Calculated properties

DFT-r2SCAN predicts that MgCdHg2Se4 in P3m1, no. 156 (P3m1 site ordering, fraction of unlike pairs = 40%) has an energy relative to the P3m1 order with 20% unlike pairs of 2.579 meV/atom.
rev-vdW-DF2 gives Y2H2BrI3 in P-6m2, no. 187 (P3m1 site ordering, fraction of unlike pairs = 15%) an energy relative to the P3m1 order with 20% unlike pairs of 0.615 meV/atom.
OFR2 gives W2MoSiC4 in P3m1, no. 156 (P3m1 site ordering, fraction of unlike pairs = 40%) (remark: doubtful: it includes the strain energy of another functional's geometry) an energy relative to the P3m1 order with 20% unlike pairs of -0.242 meV/atom.